atomic H adsorbed on Mo(110) precovered with 8.0 N per nm², 1.12 nm² cell; rev-vdW-DF2; net Bader charge on the adsorbate -0.36 e; work function change on adsorption 0.02 eV; highest harmonic wavenumber of the adsorbate 1285 cm-1
single gas-phase pair of neutral Ti and Lu atoms, best candidate found for the electronic ground state; scalar-relativistic r²SCAN; highest occupied orbital energy (1.3 Å apart) -2.61 eV; highest occupied orbital energy (1.4 Å apart) -2.52 eV; highest occupied orbital energy (1.5 Å apart) -2.59 eV; highest occupied orbital energy (1.6 Å apart) -2.57 eV; highest occupied orbital energy (1.8 Å apart) -3.19 eV; highest occupied orbital energy (2 Å apart) -2.85 eV
gas-phase dissociation B(tBu)Cl2⁺ → B(tBu)Cl⁺ + Cl; ωB97M-V//ωB97X-D3(BJ) (remark: not checked against measurements); dissociation energy at 0 K 1.93 eV
co-substituted orthorhombic HfO2 (space group Pbcn, No. 60) with cation-site occupancies of 6.25% Al and 6.25% Sc and 3.12% of the O sublattice unoccupied to balance the charge, stress-free, Hf28Al2Sc2O62 SQS supercell, one configuration; r2SCAN meta-GGA (remark: not checked against measurements); energy relative to the polar Pca21 phase 10.8 meV per formula unit
4H-SiC(0001), with one H on each top Si atom, after adsorbing 8.1 H per nm², removal of one surface atom as SiH3(g), 0.98 nm² surface cell; HSE06//r²SCAN+rVV10 (remark: not checked against measurements; a rebuilt layer, which a real surface needn't reach; an upper bound; on the hexagonally stacked one of this polytype's two terraces); removal energy (at the easiest site found, with any ligands taken from the surface) 3.11 eV
BaZrO3 (perovskite), (001) film at +3% biaxial strain, space group Ima2, pseudocubic axes a ≤ b; DFT-LDA (remark: not checked against measurements; its symmetry isn't settled); lattice constant a 4.270 Å; lattice constant b 4.270 Å; lattice constant c 4.076 Å; volume per formula unit 74.32 Å³; mean bond angle at the anions that join octahedra 169.9 degrees
Cl⁻ production by DEA to gas-phase Ti(GeH3)Cl3 with Ti(GeH3)Cl2 as the neutral fragment; PBE0-D3(BJ)//ωB97X-D3(BJ) (remark: not checked against measurements); thermochemical threshold energy at 0 K 0.66 eV
Ruddlesden-Popper-type Ba3Hf2O7, epitaxial (001) film, 0% in-plane biaxial strain, I4/mmm symmetry; r²SCAN+rVV10 (remark: not checked against measurements); effective coordination number of Hf 6; largest displacement of Hf from its ideal site 0.03 Å; largest displacement of O from its ideal site 0.03 Å
clean W(110) surface, Cl atom (in ClSi; bonded to Si) of the adsorbed product of the step SiH2Cl2 → SiH2Cl* + Cl*, 0.88 nm⁻² coverage; r²SCAN ΔSCF on r²SCAN+rVV10 geometries (remark: not checked against measurements; the product may have lower forms); core-level Cl 2p3/2 binding-energy shift (relative to Cl bonded to Si in gaseous SiH2Cl2, after adding the adsorbate-free surface's work function) -2.11 eV; initial-state part of the Cl 2p3/2 shift (relative to Cl bonded to Si in gaseous SiH2Cl2, after adding the adsorbate-free surface's work function) 0.30 eV; final-state (screening) part of the Cl 2p3/2 shift (relative to Cl bonded to Si in gaseous SiH2Cl2, after adding the adsorbate-free surface's work function) -2.41 eV
gas-phase reaction Sb(NEt2)3 → SbH(NEt2)2 + EtN=CHMe; transition-state theory on r²SCAN-D4//PBE0-D3(BJ) (remark: not checked against measurements); log10 of the high-pressure rate constant in s⁻¹ (200 °C) -11.9; log10 of the high-pressure rate constant in s⁻¹ (300 °C) -7.4; log10 of the high-pressure rate constant in s⁻¹ (400 °C) -4.3
O-vacancy defect close to the Al2O3 (amorphous)/ZnO(11-20) heterointerface, 0.5 Å into the ZnO from interface 1, total charge 0, reaction: the O vacancy + H2 → 2 H on its cations; r2SCAN meta-GGA (remark: one path at one site in one model; the H2 is bound to the site; not checked against measurements); forward barrier 0.71 eV; reverse barrier 1.40 eV; reaction energy (final less initial state) -0.69 eV
atomic S adsorbed on α-cristobalite SiO2(101) with 2.4 OSiMe3 and 2.4 OH per nm², adsorbate density 0.61 nm^-2; r²SCAN+rVV10 (remark: distant slab atoms move, so it may depend on the cell's size; one of several forms of this termination; at best metastable, as a reacted form is lower in r2SCAN+rVV10); net Bader charge on the adsorbate -0.13 e; vacuum level shift on adsorption -0.06 eV; magnitude of the adsorbate's Hirshfeld spin moment 0.00 μB
Co in the Σ = 5 (310) symmetric tilt boundary of fcc Rh, tilt axis [001], with 1.09 solute atoms per square nanometre; DFT (PBEsol) (remark: the same calculation in r2SCAN missed its lab check); segregation energy from its most stable site in bulk Rh (negative if bound) (most stable site) -0.19 eV
amorphous InGaZnO4, Zn atom (bonded to 4 O; 3.26 Å from the defect) at interstitial H (charge -1; as H on metal; nearest metals Ga at 1.6 Å, Ga at 2.1 Å, Zn at 3.3 Å, In at 3.3 Å and Ga at 3.3 Å); r2SCAN meta-GGA (remark: such values missed their lab check; a learned potential made the glass; usually not the lowest form at this charge); quadrupole coupling C_Q of ⁶⁷Zn -18.7 MHz; field-gradient asymmetry η 0.61
orthorhombic (Pca2_1) Hf0.5Zr0.5O2(001) ferroelectric capacitor with W(110) electrodes at zero bias, 8 cation planes thick, ordered alloy, bcc W strained to fit the film, abrupt single-domain model, polarization counted from cubic fluorite, with 1/2 O removed and 1/2 F added for each outermost cation at its top interface, polarized away from the top interface, planes counted from the interface that the polarization points away from; r²SCAN+rVV10 (remark: not checked against measurements); mean cation Bader charge in cation plane 7 2.66 e; mean cation Bader charge in cation plane 8 2.28 e
wurtzite Al0.75Sc0.25N with Ca on 4.17% of the cation sites and Zr on 4.17% of the cation sites, stress-free, one quasi-random Al32Sc12Zr2Ca2N48 cell, uniform polarization reversal through the layered hexagonal structure; r²SCAN+rVV10; mean travel of the anions relative to the cations 1.053 Å; effective charge of an anion over its travel -3.02 e
molybdenum silicide (MoSi2) in I4/mmm, self-supporting film (orientation (110), thickness 1.81 nm), at 300 K, for charge transport in the [1-1-1] direction in a slab of 8 atomic planes; r2SCAN meta-GGA (remark: not checked against measurements); ballistic conductance per width 6.40 G₀/nm; ballistic conductance per cross-sectional area 0.274 ×10¹⁵ S/m²; ratio to the bulk's ballistic conductance per area 2.02; ratio to the bulk's conductivity (at the same constant relaxation time) 1.08
silicon-rich a-SiN:H ([H] = 13 at.%, cell composition Si52N56H16), reaction Si-H + HF → Si-F + H2 of one molecule with one Si-H bond, at one 1.48 Å bond picked as typical, with the attacked Si bonded to 1 H, 2 N and 1 Si, and the leaving H to 1 Si; rev-vdW-DF2 on r²SCAN+rVV10 geometries (remark: not checked against measurements; the glass is a bond-switching model); energy of the molecule beside the bond before it reacts (relative to the free gas and the empty glass) -0.74 eV
amorphous InGaZnO_x (In/Ga/Zn molar ratio 5/1/6), O atom (bonded to 1 In and 3 Zn; 3.33 Å from the defect) at an O vacancy (charge 0; the missing O was bonded to 2 In, 1 Ga and 1 Zn; nearest metals Ga at 1.6 Å, In at 1.8 Å, Zn at 2.3 Å, In at 2.7 Å and In at 3.5 Å); r2SCAN meta-GGA (remark: such values missed their lab check; a learned potential made the glass); quadrupole coupling C_Q of ¹⁷O 2.37 MHz; field-gradient asymmetry η 0.86
hydroxylated (-111) face of monoclinic-phase HfO2 bearing 2.3 terminal and 2.3 bridging OH groups per square nanometer, O atom (bonded to O and 2 Hf of the surface) of adsorbed atomic O, 0.76 nm⁻² coverage; HSE06 ΔSCF on r²SCAN+rVV10 geometries (remark: its lab check passed, but had no case like this; less sure, as electrons probably drifted into a level that the hole pulls down); core-level O 1s binding energy (from the vacuum level of the adsorbate-free surface, calibrated to one measured line) 537.58 eV; core-level O 1s binding-energy shift (relative to the substrate's own line) 2.39 eV
magnesium oxide (MgO) in Fm-3m, under uniaxial tension along [110], all other stress components relaxed; RPBE; true tensile stress (at 1% tensile strain) 2.66 GPa; true tensile stress (at 2.5% tensile strain) 6.29 GPa; true tensile stress (at 5% tensile strain) 11.5 GPa; true tensile stress (at 7.5% tensile strain) 15.7 GPa; true tensile stress (at 10% tensile strain) 19.1 GPa; true tensile stress (at 12.5% tensile strain) 21.7 GPa
hydrogen transfer from adsorbed CH2CCH2 to the N-terminated ε-TaN(10-11) surface to form adsorbed CH2CCH; RPBE//rev-vdW-DF2 (remark: not checked against measurements); reaction energy (each species adsorbed separately) -0.74 eV
Si vacancy near the Si3N4/Si(001) interface, 3.8 Å into Si from interface 2, 4-fold Si-coordinated site; HSE06 hybrid DFT (remark: one site in one model; one charge is only metastable; includes a wider rearrangement of the stack; not converged with the cell's size; this method missed its lab check); transition level above valence band of Si (+1/0) -0.04 eV; transition level below conduction band of Si (+1/0) 1.16 eV; transition level above valence band of amorphous Si3N4 (+1/0) 1.37 eV; transition level below conduction band of amorphous Si3N4 (+1/0) 3.07 eV
gaseous Ir(NH2)2, name: diamidoiridium; ωB97M-V//ωB97X-D3(BJ) (remark: not checked against measurements); vertical ionization energy 8.19 eV; vertical electron affinity 0.96 eV; adiabatic electron affinity 1.08 eV; anion vertical detachment energy 1.04 eV